DFT results

compound	symmetry	system	expt.	method	formation energy from the elements [eV/atom]
NaAgGa₂O₄	I-4	-	-	r2SCANh	-1.7
Zr₃Ti₂Si₃	P6₃/mcm	-	-	r2SCAN	-0.9
Ti₃N₂	R-3c	-	-	r2SCAN	-1.6
1T-TiSe₂	-	-	-	r2SCAN	-1.3
CuV₂(PO₄)₃	R-3c	-	-	r2SCAN+U	-2.3
CaGeO₃	P-1	-	formation enthalpy -1285.3 kJ/mol (triclinic, 298 K)	r2SCAN	-2.5
cubic LaAlO₃	-	-	La2Al2O6 (R-3c): formation enthalpy -3588 kJ/mol (298 K)	r2SCANh	-3.7
V₈Rh	I4/mmm	-	-	r2SCAN	-0.2
SrSb₂	P2₁/m	-	-	r2SCAN+rVV10	-0.8
Y₄S₅	I4/m	-	-	LDA	-2.2
KAsTeO6	P-31c	no spin	-	r2SCAN	-1.4
orthorhombic perovskite NdInO₃	-	-	-	r2SCAN	-2.8